Calculated properties

[optPBE-vdW] Sc2Pt2Ni2ZnIn (space group P-4m2, tetragonal) (remark: doubtful: the cell and its end members may not have kept one structure): E_mix (ref. ScPtNiZn and ScPtNiIn, both I-4m2) = 16.78 meV atom⁻¹